Computed values

| formula | symmetry | system | method | remark | surface formation energy [J/m^2] |
|---|---|---|---|---|---|
| NiCr2B2(100) slab | No. 71 | 10.6 Å thick | MACE-MPA-0 (machine-learned potential) | - | 3.47 |
| Zr2Pt2Ga | C2/c | (010) surface, 11.2 Å film | vdW-DF2 | doubtful: it includes the strain energy of another functional's geometry | 1.33 |
| CuIn4 | P4/nbm | (001) surface, 5.8 Å film | MACE-MPA-0 (machine-learned potential) | - | 0.38 |
| TaCo8 | I4/mmm | (110) surface, 10.6 Å film | GGA-PBEsol | - | 2.99 |